Computed values

r2SCAN+rVV10 run on co-substituted antipolar Pbca-Hf₀.₅Zr₀.₅O₂ with La at a cation fraction of 12.5% and F at an anion fraction of 6.25%, σ = 0, single SQS configuration, Hf₁₄Zr₁₄La₄O₆₀F₄ (remark: not checked against measurements) finished: energy relative to the polar Pca21 phase = -5.2 meV per formula unit
DFT (LDA) run on tetragonal (P42/nmc) HfO2 with Nd on 12.5% of the cation sites and compensating vacancies on 3.12% of the O sites, stress-free, one quasi-random Hf28Nd4O62 cell (remark: the same calculation in r2SCAN+rVV10 missed its lab check; the polar phase is strongly distorted; the tetragonal cell is distorted, and is tetragonal only on average) finished: energy relative to the polar Pca21 phase = -20.8 meV per formula unit
DFT (LDA) run on monoclinic (P21/c) Hf0.5Zr0.5O2 with Y on 6.25% of the cation sites and compensating vacancies on 1.56% of the O sites, stress-free, one quasi-random Hf15Zr15Y2O63 cell (remark: not checked against measurements) finished: energy relative to the polar Pca21 phase = -32.3 meV per formula unit
DFT-PBEsol run on N-doped m-HfO₂ (P21/c), 6.25% of anion sites substituted, with 3.12% compensating O vacancies, relaxed lattice, Hf₃₂O₅₈N₄ simulation cell (remark: not checked against measurements) finished: energy relative to the polar Pca21 phase = -71.0 meV per formula unit
HSE06 on r2SCAN+rVV10 geometries run on O-deficient, Pb-doped monoclinic HfO₂ (P21/c), 3.12% of cation sites holding Pb and 1.56% of O sites empty for charge neutrality, σ = 0, single SQS configuration, Hf₃₁PbO₆₃ (remark: not checked against measurements) finished: energy relative to the polar Pca21 phase = -52.1 meV per formula unit
r2SCAN+rVV10 run on niobium- and nitrogen-doped tetragonal Hf₀.₅Zr₀.₅O₂ (space group P42/nmc) with Nb on 6.25% of the cation sites and N on 3.12% of the anion sites, σ = 0, single SQS configuration, Hf₁₅Zr₁₅Nb₂O₆₂N₂ (remark: this method missed its lab check) finished: energy relative to the polar Pca21 phase = 45.1 meV per formula unit
r2SCAN+rVV10 run on monoclinic Hf₀.₅Zr₀.₅O₂ (P21/c) alloyed with Gd and Nb at 12.5% and 12.5% of the metal sites, respectively, σ = 0, single SQS configuration, Hf₁₂Zr₁₂Gd₄Nb₄O₆₄ (remark: not checked against measurements) finished: energy relative to the polar Pca21 phase = -14.2 meV per formula unit
DFT-PBEsol run on Hf₀.₅Zr₀.₅O₂ in the tetragonal P42/nmc structure with Fe replacing 12.5% of the cations, charge-balanced by vacancies on 3.12% of the O sites, σ = 0, single SQS configuration, Hf₁₄Zr₁₄Fe₄O₆₂ (remark: the same calculation in r2SCAN+rVV10 missed its lab check; the tetragonal cell is distorted, and is tetragonal only on average) finished: energy relative to the polar Pca21 phase = -23.7 meV per formula unit
DFT-PBEsol run on vacancy-compensated Sb-doped Hf₀.₅Zr₀.₅O₂ in the antipolar Pbca structure, 6.25% Sb on cation sites, 1.56% V_O on O sites, σ = 0, single SQS configuration, Hf₁₅Zr₁₅Sb₂O₆₃ (remark: not checked against measurements) finished: energy relative to the polar Pca21 phase = -5.2 meV per formula unit
DFT-PBEsol run on O-deficient, Bi-doped monoclinic ZrO₂ (P21/c), 18.8% of cation sites holding Bi and 4.69% of O sites empty for charge neutrality, σ = 0, single SQS configuration, Zr₂₆Bi₆O₆₁ (remark: not checked against measurements; a more distorted form of the stress-free polar phase is lower) finished: energy relative to the polar Pca21 phase = -3.1 meV per formula unit
r2SCAN+rVV10 run on N-doped m-HfO₂ (P21/c), 9.38% of anion sites substituted, with 4.69% compensating O vacancies, relaxed lattice, Hf₃₂O₅₅N₆ simulation cell (remark: not checked against measurements) finished: energy relative to the polar Pca21 phase = -40.6 meV per formula unit
DFT (LDA) run on HfO₂ in the antipolar Pbca structure with a cation-site Ti doping level of 18.8%, σ = 0, single SQS configuration, Hf₂₆Ti₆O₆₄ (remark: not checked against measurements) finished: energy relative to the polar Pca21 phase = -13.3 meV per formula unit
DFT-PBEsol run on vacancy-compensated Mg-doped Hf₀.₅Zr₀.₅O₂ in the antipolar Pbca structure, 6.25% Mg on cation sites, 3.12% V_O on O sites, σ = 0, single SQS configuration, Hf₁₅Zr₁₅Mg₂O₆₂ (remark: not checked against measurements) finished: energy relative to the polar Pca21 phase = -9.6 meV per formula unit
DFT-r2SCAN run on tetragonal (P42/nmc) Hf0.5Zr0.5O2 with Ba on 6.25% of the cation sites and compensating vacancies on 3.12% of the O sites, stress-free, one quasi-random Hf15Zr15Ba2O62 cell (remark: the same calculation in r2SCAN+rVV10 missed its lab check; the tetragonal cell is distorted, and is tetragonal only on average) finished: energy relative to the polar Pca21 phase = -3.1 meV per formula unit
DFT-r2SCAN run on ZrO₂ + 3.12 at.% In + 3.12 at.% Nb (cation basis), orthorhombic Pbca, antipolar, σ = 0, single SQS configuration, Zr₃₀InNbO₆₄ (remark: not checked against measurements) finished: energy relative to the polar Pca21 phase = -9.7 meV per formula unit
DFT-PBEsol run on tetragonal (P42/nmc) Hf0.5Zr0.5O2 with Sn on 18.8% of the cation sites, stress-free, one quasi-random Hf13Zr13Sn6O64 cell (remark: the same calculation in r2SCAN+rVV10 missed its lab check) finished: energy relative to the polar Pca21 phase = 34.7 meV per formula unit
DFT-PBEsol run on antipolar orthorhombic (Pbca) ZrO2 with Y on 6.25% of the cation sites and compensating vacancies on 1.56% of the O sites, with the dopants filling adjacent cation planes in turn, normal to the polar phase's b axis, relaxed lattice, Zr₃₀Y₂O₆₃ simulation cell (remark: not checked against measurements) finished: energy relative to the polar Pca21 phase = -8.5 meV per formula unit
DFT-PBEsol run on antipolar orthorhombic (Pbca) ZrO2 with Sb on 6.25% of the cation sites and compensating vacancies on 1.56% of the O sites, stress-free, one quasi-random Zr30Sb2O63 cell (remark: not checked against measurements) finished: energy relative to the polar Pca21 phase = -2.5 meV per formula unit
HSE06 on r2SCAN+rVV10 geometries run on monoclinic Hf₀.₂₅Zr₀.₇₅O₂ (P21/c) alloyed with Ce at 6.25% of the metal sites, σ = 0, single SQS configuration, Zr₂₃Hf₇Ce₂O₆₄ (remark: not checked against measurements) finished: energy relative to the polar Pca21 phase = -51.3 meV per formula unit
DFT-r2SCAN run on O-deficient, Er-doped monoclinic HfO₂ (P21/c), 18.8% of cation sites holding Er and 4.69% of O sites empty for charge neutrality, σ = 0, single SQS configuration, Hf₂₆Er₆O₆₁ (remark: not checked against measurements; the polar phase is strongly distorted) finished: energy relative to the polar Pca21 phase = -21.4 meV per formula unit
DFT-r2SCAN run on Hf₀.₅Zr₀.₅O₂ in the tetragonal P42/nmc phase with 12.5% gallium and 12.5% niobium substitution on the cation sublattice, σ = 0, single SQS configuration, Hf₁₂Zr₁₂Ga₄Nb₄O₆₄ (remark: the same calculation in r2SCAN+rVV10 missed its lab check; the tetragonal cell is distorted, and is tetragonal only on average) finished: energy relative to the polar Pca21 phase = -16.7 meV per formula unit
r2SCAN+rVV10 run on vacancy-compensated Dy-doped Hf₀.₅Zr₀.₅O₂ in the antipolar Pbca structure, 6.25% Dy on cation sites, 1.56% V_O on O sites, σ = 0, single SQS configuration, Hf₁₅Zr₁₅Dy₂O₆₃ (remark: not checked against measurements) finished: energy relative to the polar Pca21 phase = -12.7 meV per formula unit
DFT-r2SCAN run on Ta,N-codoped monoclinic HfO₂ (P21/c) with Ta on 12.5% of cation sites and N on 6.25% of anion sites, σ = 0, single SQS configuration, Hf₂₈Ta₄O₆₀N₄ (remark: not checked against measurements) finished: energy relative to the polar Pca21 phase = -76.5 meV per formula unit
HSE06 on r2SCAN+rVV10 geometries run on antipolar orthorhombic (Pbca) Hf0.5Zr0.5O2 with Al on 18.8% of the cation sites and compensating vacancies on 4.69% of the O sites, stress-free, one quasi-random Hf13Zr13Al6O61 cell (remark: not checked against measurements) finished: energy relative to the polar Pca21 phase = 7.5 meV per formula unit
DFT (LDA) run on ZrO₂ in the tetragonal P42/nmc phase with 12.5% lutetium and 12.5% niobium substitution on the cation sublattice, σ = 0, single SQS configuration, Zr₂₄Lu₄Nb₄O₆₄ (remark: the same calculation in r2SCAN+rVV10 missed its lab check) finished: energy relative to the polar Pca21 phase = -11.9 meV per formula unit
r2SCAN+rVV10 run on Hf₀.₅Zr₀.₅O₂ in the tetragonal P42/nmc phase with 6.25% calcium and 6.25% tungsten substitution on the cation sublattice, σ = 0, single SQS configuration, Hf₁₄Zr₁₄Ca₂W₂O₆₄ (remark: this method missed its lab check; the tetragonal cell is distorted, and is tetragonal only on average) finished: energy relative to the polar Pca21 phase = 7.6 meV per formula unit
r2SCAN+rVV10 run on Hf₀.₅Zr₀.₅O₂ in the tetragonal P42/nmc structure with In replacing 12.5% of the cations, charge-balanced by vacancies on 3.12% of the O sites, σ = 0, single SQS configuration, Hf₁₄Zr₁₄In₄O₆₂ (remark: this method missed its lab check) finished: energy relative to the polar Pca21 phase = 9.2 meV per formula unit
HSE06 on r2SCAN+rVV10 geometries run on O-deficient, Sb-doped monoclinic ZrO₂ (P21/c), 18.8% of cation sites holding Sb and 4.69% of O sites empty for charge neutrality, σ = 0, single SQS configuration, Zr₂₆Sb₆O₆₁ (remark: not checked against measurements) finished: energy relative to the polar Pca21 phase = -21.5 meV per formula unit
r2SCAN+rVV10 run on ZrO₂ in the tetragonal P42/nmc structure with Mg replacing 6.25% of the cations, charge-balanced by vacancies on 3.12% of the O sites, σ = 0, single SQS configuration, Zr₃₀Mg₂O₆₂ (remark: this method missed its lab check) finished: energy relative to the polar Pca21 phase = -15.0 meV per formula unit
DFT (LDA) run on monoclinic ZrO₂ (P21/c) alloyed with Te at 6.25% of the metal sites, σ = 0, single SQS configuration, Zr₃₀Te₂O₆₄ (remark: not checked against measurements) finished: energy relative to the polar Pca21 phase = -40.2 meV per formula unit
r2SCAN+rVV10 run on Hf₀.₅Zr₀.₅O₂ in the tetragonal P42/nmc structure with Pb replacing 3.12% of the cations, charge-balanced by vacancies on 1.56% of the O sites, σ = 0, single SQS configuration, Zr₁₆Hf₁₅PbO₆₃ (remark: this method missed its lab check) finished: energy relative to the polar Pca21 phase = 47.4 meV per formula unit
DFT-r2SCAN run on Hf₀.₅Zr₀.₅O₂ in the antipolar Pbca structure with a cation-site C doping level of 12.5%, σ = 0, single SQS configuration, Hf₁₄Zr₁₄C₄O₆₄ (remark: not checked against measurements) finished: energy relative to the polar Pca21 phase = -14.5 meV per formula unit